Task: estimate the PBEsol on HSE06 geometries result for Sc on Hf's site next to W on Hf's site in monoclinic HfO2 (P21/c) (charge -1, spin 1, about C1 symmetry, nucleus: O with 3 Hf at 2.13 to 2.26 Å and 1 W at 2.16 Å, 2.16 Å from the atom with the most spin).
Answer: ¹⁷O A_iso 0.12 MHz, ¹⁷O dipolar hyperfine coupling T (A∥ = a_iso + 2T) -2.56 MHz, e²qQ/h for ¹⁷O -1.85 MHz and spin density integrated over the atom's Voronoi cell 0.060 electrons

Q: What does r2SCAN on HSE06 geometries give for Sc on Zr's site next to Ta on Zr's site in monoclinic ZrO2 (P21/c) (charge -1, spin 1/2, about C1 symmetry, nucleus: O with 1 Ta at 2.02 Å and 2 Zr at 2.09 to 2.15 Å, 2.02 Å from the atom with the most spin) (remark: in a test radical the isotropic part was over 25% off the all-electron value)?
A: The ¹⁷O A_iso is 0.88 MHz and the ¹⁷O dipolar hyperfine coupling T (A∥ = a_iso + 2T) is -2.19 MHz.

Task: estimate the HSE06 result for a Sc dopant on a Hf site complexed with a Si dopant on a Hf site (Sc_{Hf}–Si_{Hf}) in HfZrO4 (HZO) (Pc) (polar orthorhombic phase, Hf and Zr in alternate (001) planes, charge 0, spin 1/2, about C1 symmetry, nucleus: O with 1 Si at 1.88 Å, 1 Hf at 2.10 Å and 1 Zr at 2.24 Å, 2.21 Å from the atom with the most spin) (remark: a lower, rearranged state exists).
Answer: ¹⁷O A_iso -54.2 MHz, ¹⁷O dipolar hyperfine coupling T (A∥ = a_iso + 2T) -41.5 MHz, e²qQ/h for ¹⁷O -3.15 MHz, asymmetry parameter η 0.56, spin density integrated over the atom's Voronoi cell 0.244 electrons and PAW-sphere s spin population of the atom 0.008 electrons

Q: What does DD-PBE0 on HSE06 geometries give for a Mg dopant on an Al site complexed with Cu at an interstitial site (Mg_{Al}–Cu_{i}) in alpha-aluminium oxide (charge -1, spin 1/2, about C3 symmetry, nucleus: O with 3 Al at 1.79 to 1.85 Å and 1 Mg at 2.20 Å, 1.79 Å from the atom with the most spin, mean of 3 alike) (remark: this charge is never the stable one)?
A: The ¹⁷O A_iso is -29.9 MHz, the ¹⁷O dipolar hyperfine coupling T (A∥ = a_iso + 2T) is -2.81 MHz, the e²qQ/h for ¹⁷O is 2.85 MHz and the spin density integrated over the atom's Voronoi cell is 0.018 electrons.